Simulation summary

monoclinic Cd14SnSe16 (Cm); DFT-HSE06; calculated band gap: 1.3 eV
triclinic CsAlAs2Se5 (P1), substitutional germanium on the arsenic site; derived from HSE06, and from the study of a defect (r2SCAN, against HSE06's band edges, with one trapped carrier's self-interaction removed); distance of the dopant's acceptor level from the nearer band edge: 1.23 eV
tetragonal NaCu4Cd2Ga5 (110) (P4/mbm); DFT-r2SCAN; work function: 3.8 eV
orthorhombic CeCoGe2 (Cmcm); DFT-r2SCAN; density: 7.72 g/cm³; energy above competing phases: -18 meV/atom; cohesive energy: 4.75 eV/atom; states at Fermi level: 0.83 per eV per atom
BiNb3O10 (P-1); DFT-r2SCAN; energy of a vacancy of O in a face: -0.17 eV
Rb2BaAu4 (I-42d), (001) surface; DFT-r2SCAN (remark: perhaps lowered by a distortion); surface energy: 0.3 J/m2
Zn2SiSe4 (I-4); DFT-HSE06; calculated band gap: 2.8 eV
triclinic Zn11SnTe8Se4 (P1); DFT-r2SCAN; electronic permittivity by r2SCAN: 8.21
orthorhombic MgTiN2 (Pnma); DFT-r2SCAN; shear modulus: 86 GPa; Young's modulus: 221 GPa
orthorhombic Y5GaS4 (Cmcm); r2SCAN+rVV10; density: 4.98 g/cm³; energy above competing phases: 33 meV/atom; cohesive energy: 5.70 eV/atom; states at Fermi level: 0.48 per eV per atom
hexagonal CsAcS2 (P63/mmc); DFT-r2SCAN; shear modulus: 19 GPa; Young's modulus: 49 GPa
TiNi14Al (P4/mmm); DFT-r2SCAN; volume: 11 Å³/atom
trigonal RbCa2AsI2 (P-3m1); r2SCAN+rVV10; volume: 35 Å³/atom
hexagonal Pa3HfCu2Au6 (P6/mmm); DFT-r2SCAN (remark: the magnetic order is undecided); magnetic moment: 0.3 μB/atom
chalcopyrite LiInTe2; the study of doping limits (r2SCAN+rVV10, against HSE06's band edges); n-type doping limit below the conduction-band bottom: 0.47 eV
trigonal Hf13C8P3S3 (P3m1); DFT-r2SCAN; density: 10.61 g/cm³; cohesive energy: 7.29 eV/atom; states at Fermi level: 0.281 per eV per atom